Simulation summary

Zinc incorporated on the gallium sublattice (Zn(Ga)) in CaGaGeH in P3m1, #156 (site fraction 1/9) was studied in PBE, where its theoretical gap between filled and empty levels equals 0.000 eV.
Bismuth incorporated on the tellurium sublattice (Bi(Te)) (3-fold site) in a sheet of Sb₂Te₃ (site fraction 1/21) was studied in PBE+D4 (remark: doubtful), where its work function equals 4.95 eV.
an YSc₂InN₄(010) slab in C2/m, #12 (8.2 Å thick film) was studied in PBEsol, where its ionization potential equals 3.55 eV.
Within SevenNet-0 (machine-learned potential), the (110) surface of TiNbGe4 in F222 (8.7 Å film) is found to have a surface energy of 1.14 J/m².